Computed values

- rutile cell of 8 TiO2 formula units with 1 Ti replaced with La and 1 Li inserted interstitially, lowest-energy configuration found, relaxed to zero stress, space group P1, ideal rutile axes with a ≤ b, single domain at 0 K and constant strain: DFT (PBEsol) (remark: the same calculation in r2SCAN+rVV10 missed its lab check; the rutile cell is partly reconstructed; the cell is polar, so this may be a frozen ferroelectric's response; undoped rutile TiO2 comes out much too soft) minimum eigenvalue of the total (electronic + ionic) dielectric tensor 15.0, intermediate principal static dielectric constant 41.1, largest principal zero-frequency dielectric constant 53.2
- 8-formula-unit CaTiO3 perovskite supercell with 3 Zr substituted for Ti, 1 SQS cell, unstressed, sp. gr. P1, a_pc ≤ b_pc ≤ c_pc, monodomain, 0 K, const. strain: r2SCAN+rVV10 with PBEsol's Born charges and ε∞ (remark: this method missed its lab check; the cell is polar, so this may be a frozen ferroelectric's response; r2SCAN+rVV10 overestimates undoped CaTiO3's permittivity) minimum eigenvalue of the total (electronic + ionic) dielectric tensor 45.8, intermediate principal static dielectric constant 75.8, largest principal zero-frequency dielectric constant 88.3